Simulation summary

r²SCAN gives a (061)-oriented surface of orthorhombic ZrSn2 (Cmcm) an electron work function of 4.25 eV.

r²SCAN+U, scaled to measurement gives monoclinic Ba2Ca(BO3)2 (C2/m) a photoluminescence (PL) emission energy of divalent manganese from r2SCAN with a Hubbard U correction of 2.02 eV.

r²SCAN+rVV10 predicts that Lu2BiInS6 (C2/m) has an E_f of -1.40 eV per atom.

r²SCAN predicts that a (2-1-13)-oriented surface of rhombohedral Li8HfO6 (R-3) (remark: on (2−1−13), C next to Li, H to O) has a CH4 dissociation barrier starting from the gas-phase molecule at the r2SCAN level of 0.89 eV, a r2SCAN activation energy for dissociation of adsorbed CH4 of 0.99 eV, a transition-state energy E_TS for dissociative adsorption of CH4 (r²SCAN) of 0.89 eV and a dissociative chemisorption energy of CH4 with fragments on neighbouring sites at the r²SCAN level of 0.88 eV.

HSE06 predicts that Na2ThI4Cl2 (P42/mnm) has a calculated E_g of 3.94 eV.

a learned potential, on slabs that it relaxed and DFT didn't gives KNa3Pd10P20 (P-1) a weighted surface energy ⟨γ⟩ from the Wulff construction (slabs optimised with an ML potential, not with DFT) of 1.34 J m-2, a relative area of the predominant {hkl} family on the equilibrium crystal shape (ECS), from MLIP-optimized slabs without DFT reoptimization of 27 %, an equilibrium crystal shape (ECS) flatness (slabs relaxed by ML potential, not DFT) of 1.26, an equilibrium crystal shape (ECS) elongation from MLFF-relaxed slabs without DFT relaxation of 1.09 and a sphericity of the equilibrium crystal shape from slabs relaxed with a machine-learning potential rather than DFT of 0.92.

r²SCAN predicts that a (11-20)-oriented surface of rhombohedral Ni3Ga3Ge2 (R-3m) (spin-restricted) has an E_surf of 1.20 J m-2.

r²SCAN gives cubic Co2AlGe (Fm-3m) a modulus of rigidity (G) of 96 GPa and an elastic modulus of 247 GPa.

r²SCAN predicts that trigonal Nb4Al4Si7C14 (P3m1) has an atomic volume of 10.9 Å³ per atom.

r²SCAN+rVV10 predicts that monoclinic Li3CuCd6 (P2_1/m) has an E_f of -0.15 eV per atom.

r²SCAN predicts that a (110)-oriented surface of cubic MnAl3As4 (P-43m) has an E_surf of 0.78 J m-2.

r²SCAN predicts that LiZr4O4N2 (P2/m) has a mass density of 5.66 g/cm^3, an energy relative to competing phases of 153 meV per atom, a cohesive energy of 6.76 eV per atom and a N(E_F) of 0.22 per eV per atom.